* Si3H8* → SiH3SiHSiH3* + H* on Si-terminated PtSi(011) (b < a < c) with 6.3 Cl nm⁻² preadsorbed, periodic surface cell of 1.58 square nanometres: optB88-vdW//rev-vdW-DF2 (remark: the same calculation in rev-vdW-DF2 missed its lab check on clean surfaces' barriers; the surface itself rearranges) barrier height from the adsorbed reactant to the transition state 0.87 eV, activation energy of the reverse reaction from the separately adsorbed products 0.60 eV, apparent activation energy relative to the gas-phase reactant 0.35 eV
* the reaction AlH(CH3)2* → Al(CH3)2* + H* on Al/Rh-terminated RhAl(110) precovered with 15.8 Rh per nm², 1.01 nm² cell: r²SCAN+rVV10//rev-vdW-DF2 (remark: the same calculation in rev-vdW-DF2 missed its lab check on clean surfaces' barriers; a bond is so stretched that an adsorbate may be little more than its pieces; a pose with a barely broken bond is lower; an adsorbed state may be short-lived; it may split as it lands; the top lies below the separated reactants or products) barrier height from the adsorbed reactant to the transition state 0.05 eV
* step (CH3)3CNH2* → CH3C(CH2)(CH3)NH2* + H* on DMPD-precovered Ru(0001) (1.3 DMPD/nm²), 1.59 nm² cell, dmpd: 2,4-dimethylpentadienyl: rev-vdW-DF2 (remark: this method missed its lab check on clean surfaces' barriers) barrier height from the adsorbed reactant to the transition state 0.66 eV
* SiBrI2* → SiBrI* + I* on the Si-terminated Mo5Si3(110) surface: rev-vdW-DF2 (remark: this method missed its lab check; the saddle is mainly another motion than the bond's breaking; further bonds break past the saddle) barrier height from the adsorbed reactant to the transition state 0.11 eV
* dissociation of adsorbed Pt(CH2CHCH2) into Pt* and CH2CHCH2* on Pt(111): rev-vdW-DF2 (remark: this method missed its lab check) barrier height from the adsorbed reactant to the transition state 0.72 eV
* loss of one O atom from adsorbed HCHO to the Mo(110) surface, leaving CH2* and O*, at a N(CH3)2 precoverage of 4.5 per nm², periodic surface cell of 1.12 square nanometres: rev-vdW-DF2 (remark: this method missed its lab check on clean surfaces' barriers; the layer rearranges into a higher form than its reference, and a lower one may exist) barrier height from the adsorbed reactant to the transition state 0.72 eV, activation energy of the reverse reaction from the separately adsorbed products 2.38 eV, ΔE_a,app (covered − clean), with gas-phase reference states 0.83 eV
* reaction TaI5* → TaI4* + I* on Si-terminated TaSi2(10-12) precovered with 6.5 CH3 per nm², periodic surface cell of 1.53 square nanometres: rev-vdW-DF2 (remark: this method missed its lab check on clean surfaces' barriers; the surface itself rearranges; an adsorbed state may be short-lived) barrier height from the adsorbed reactant to the transition state 0.28 eV
* reaction Sc(acac)3* → Sc(acac)2* + acac* on Al/Sc-terminated Al3Sc(111) precovered with 15.3 Al per nm², 2.03 nm² cell, acac: acetylacetonate: optB88-vdW//rev-vdW-DF2 (remark: the same calculation in rev-vdW-DF2 missed its lab check on clean surfaces' barriers; the surface itself rearranges; an adsorbed state may be short-lived; the barrier may be far too high, as the path may not begin at the reactant's lowest pose; DFT didn't follow the whole path) barrier height from the adsorbed reactant to the transition state 0.71 eV
* the reaction AlH2F* → AlHF* + H* on Al-terminated Ni2Al3(10-11): rev-vdW-DF2 (remark: this method missed its lab check) barrier height from the adsorbed reactant to the transition state 0.40 eV, apparent activation energy relative to the gas-phase reactant -1.88 eV
* surface reaction SiH3N(CH3)2* → N(CH3)2* + SiH3* over Si-terminated tetragonal MoSi2(112) pre-covered by 1.8 adsorbed C6H6 per square nanometre, periodic surface cell of 1.65 square nanometres: r²SCAN+rVV10//rev-vdW-DF2 (remark: the same calculation in rev-vdW-DF2 missed its lab check on clean surfaces' barriers; an adsorbed state may be short-lived; the barrier may be too high, as the path starts above the reactants' lowest state; the surface itself rearranges) barrier height from the adsorbed reactant to the transition state 1.14 eV
* H-transfer step from adsorbed HCOOH to the Ir(100) surface, HCOOH* → COOH* + H*: r²SCAN+rVV10//rev-vdW-DF2 (remark: the same calculation in rev-vdW-DF2 missed its lab check) barrier height from the adsorbed reactant to the transition state 0.36 eV, apparent activation energy relative to the gas-phase reactant -0.69 eV
* reaction Ni(dmap)2* → Ni(CH3N(CH3)CHCH(CH3)O)(dmap)* + H* on Ni/Si-terminated NiSi(111) precovered with 2.6 H per nm², 1.54 nm² cell, dmap: 1-dimethylamino-2-propoxide: optB88-vdW//rev-vdW-DF2 (remark: the same calculation in rev-vdW-DF2 missed its lab check on clean surfaces' barriers; further bonds break past the saddle) barrier height from the adsorbed reactant to the transition state 2.16 eV, apparent activation energy relative to the gas-phase reactant -1.98 eV
* surface step Al(C2H5)2* → Al(C2H5)* + C2H5* on aluminum/copper-terminated θ-CuAl2(101): optB88-vdW//rev-vdW-DF2 (remark: the same calculation in rev-vdW-DF2 missed its lab check) barrier height from the adsorbed reactant to the transition state 0.47 eV
* CoH(PF3)4* dissociation to Co(PF3)4* and H* on the Co/Si-terminated CoSi(100) surface at a preadsorbed N(CH3)2 coverage of 2.6 nm⁻², periodic surface cell of 1.56 square nanometres: optB88-vdW//rev-vdW-DF2 (remark: the same calculation in rev-vdW-DF2 missed its lab check on clean surfaces' barriers; it may split as it lands) barrier height from the adsorbed reactant to the transition state 0.29 eV
* Al(C2H5)2F* → Al(C2H5)2* + F* on the Al-terminated NiAl(100) surface: optB88-vdW//rev-vdW-DF2 (remark: the same calculation in rev-vdW-DF2 missed its lab check) barrier height from the adsorbed reactant to the transition state 0.38 eV, apparent activation energy relative to the gas-phase reactant -1.78 eV
* the reaction Hf(CH3O)(MeCp)2(CH3)* → Hf(cyclo[C(CH2)CHCHCHCH])(CH3O)(MeCp)(CH3)* + H* on Si-terminated HfSi(210) (axes b < c < a): rev-vdW-DF2 (remark: this method missed its lab check) barrier height from the adsorbed reactant to the transition state 1.00 eV, apparent activation energy relative to the gas-phase reactant -0.90 eV
* the reaction Rh(acac)(cod)* → Rh(acac)* + cod* on Rh(211) precovered with 7.3 CO per nm², 1.78 nm² cell, acac: acetylacetonate, cod: 1,5-cyclooctadiene: rev-vdW-DF2 (remark: this method missed its lab check on clean surfaces' barriers; DFT didn't follow the whole path) barrier height from the adsorbed reactant to the transition state 2.80 eV, apparent activation energy relative to the gas-phase reactant 0.77 eV
* CH3CH2CH2(a) → CH3CHCH2(a) + H(a) on CoSi2(110)-Co/Si: r²SCAN+rVV10//rev-vdW-DF2 (remark: the same calculation in rev-vdW-DF2 missed its lab check) barrier height from the adsorbed reactant to the transition state 0.58 eV
* reaction Al(dmap)(CH3)2* → Al(CH3)2* + dmap* on Al/Cu-terminated η2-CuAl(001) (axes b < c < a), dmap: 1-dimethylamino-2-propoxide: RPBE//rev-vdW-DF2 (remark: the barrier may be too low, as DFT didn't follow the whole path) barrier height from the adsorbed reactant to the transition state 0.99 eV, apparent activation energy relative to the gas-phase reactant 0.78 eV
* dissociation of adsorbed Ni(CH2CHCH2) into Ni* and CH2CHCH2* on Ni(111): optB88-vdW//rev-vdW-DF2 (remark: the same calculation in rev-vdW-DF2 missed its lab check) barrier height from the adsorbed reactant to the transition state 0.46 eV
* dissociation step *RuO(OH) → *RuO + *OH on the (110) facet of RuAl terminated by both Al and Ru: r²SCAN+rVV10//rev-vdW-DF2 (remark: the same calculation in rev-vdW-DF2 missed its lab check; the slab's lower magnetic state isn't used) barrier height from the adsorbed reactant to the transition state 0.55 eV
* reaction SiF* → F* + Si* on Si-terminated tetragonal WSi2(112) precovered with 4.8 Cl per nm², periodic surface cell of 1.24 square nanometres: r²SCAN+rVV10//rev-vdW-DF2 (remark: the same calculation in rev-vdW-DF2 missed its lab check on clean surfaces' barriers) barrier height from the adsorbed reactant to the transition state 1.69 eV, ΔE_a,app (covered − clean), with gas-phase reference states 0.52 eV
* the reaction IrCl(CO)3* → Ir(CO)3* + Cl* on Si-terminated IrSi(011) (axes b < a < c) precovered with 3.8 N(CH3)2 per nm², 1.57 nm² cell: optB88-vdW//rev-vdW-DF2 (remark: the same calculation in rev-vdW-DF2 missed its lab check on clean surfaces' barriers; it may split as it lands) barrier height from the adsorbed reactant to the transition state 0.08 eV
* H transfer to the surface (N(CH3)2* → CH3NCH2* + H*) on the Si-terminated NbSi2(10-12) slab with a preadsorbed C layer of 5.9 atoms nm⁻², periodic surface cell of 1.53 square nanometres: r²SCAN+rVV10//rev-vdW-DF2 (remark: the same calculation in rev-vdW-DF2 missed its lab check on clean surfaces' barriers; the surface itself rearranges; the layer rearranges into a lower form than its reference; the layer has a lower arrangement that the search missed; counts from the reactant's rearranged layer; the top may be too high, as its layer is in a higher form than the reactant's; the search may have missed a lower arrangement of the layer; the layer is metastable; a lower path, on which other bonds change too, may exist; the barrier may be too low, as DFT didn't follow the whole path) barrier height from the adsorbed reactant to the transition state 1.54 eV